Calculated properties

Sc$_2$TiAl$_3$ (No. 194) was studied in r2SCAN, where its formation energy from the elements equals -0.42 eV atom⁻¹. Within r2SCAN, Sc$_2$O$_2$S (No. 164) is found to have a formation energy from the elements of -3.33 eV atom⁻¹. Experiment gives Sc2O2S (hexagonal, P63/mmc) a formation enthalpy of -1828 kJ/mol (298 K). Within r2SCAN, La$_2$Zn$_2$Si (No. 12) is found to have a formation energy from the elements of -0.54 eV atom⁻¹. Within r²SCAN+rVV10, Bi3In5S12 (Ia-3d) is found to have a formation energy from the elements of -0.59 eV atom⁻¹.